First-principles data

r2SCAN meta-GGA predicts that CoSi (P63/mmc) has a density of states within about 0.2 eV of the Fermi level of 0.466 states/eV per atom.